According to PET-MAD-S 1.6+D3(BJ) (machine-learned potential), Mg2HgZnS4 (P3m1, No. 156) has a lowest optical phonon at the zone centre (negative if imaginary) of 26.34 cm⁻¹.
According to LDA+U, a neutral O vacancy (V_O) in AmOCl (P4/nmm, No. 129) (24-atom cell) (remark: doubtful) has a density of states within about 0.4 eV of the Fermi level of 0.305 states/eV per atom and a spin polarisation near the Fermi level of 99.99 %.